DFT results

| Crystal | Case | Method | Remark | Energy difference between the reversed and initial states at fixed dopant positions [meV per formula unit] | c-axis spontaneous polarization, half the polarization change on switching [μC cm⁻²] |
|---|---|---|---|---|---|
| polar orthorhombic ZrO2 (space group 29) with cation-site Ni at 3.12% and compensating O vacancies on 1.56% of the O sublattice | zero stress, one Zr31NiO63 SQS supercell, coherent switching path through the t-phase | PBEsol | not checked against measurements | 20.1 | 50.2 |